DFT results

Within DFT-LDA, GaBP2 (R3m) ((10-10) plane strained biaxially by +0.5%) is found to have an atomic volume of 15.4 Å³ per atom.

Within GGA-PBEsol, HfCoV2Ge2 (I4mm) is found to have an atomic volume of 14.7 Å³ per atom.

InAl4P5 (I-4) was studied in SevenNet-l3i5 (machine-learned potential), where its atomic volume equals 21.8 Å³ per atom.

CuHg2InTe4 (Cm) was studied in MACE-MPA-0 (machine-learned potential), where its atomic volume equals 34.1 Å³ per atom.

Si5CGe4 (I-4m2) (P = 3 GPa) was studied in r2SCAN meta-GGA, where its atomic volume equals 18.2 Å³ per atom.

Ti3Co2Ir3 (P-62m) (uniaxial strain ε = -1.2% along [0001]) was studied in r2SCAN meta-GGA, where its atomic volume equals 13.6 Å³ per atom.

Within r2SCAN meta-GGA, GaAlP2 (P-4m2) is found to have an atomic volume of 20.4 Å³ per atom.

SbAl3P4 (P3m1) was studied in PET-OMat-S (machine-learned potential), where its atomic volume equals 23.1 Å³ per atom.